Crystal & Symmetry & Case & Method & Result \\
\hline
FrCs$_{3}$H$_{4}$O$_{4}$ & #1 & - & HSE06 & density 4.827 g cm⁻³; avg. NN distance r$_{NN}$ 1.657 Å; length of lattice vector a 6.302 Å; b-axis lattice constant 6.343 Å; unit-cell parameter c 6.345 Å; mean bond length at the Fr site for 11-fold coordination 3.242 Å \\
In$_{5}$Ga$_{2}$P$_{3}$As$_{4}$ & #8 & point defect $\mathrm{V_{In}}$[0] (site 2 of 5), vs. pure elements, 42 atoms/cell & PBEsol & E$_{form}$ 2.96 eV \\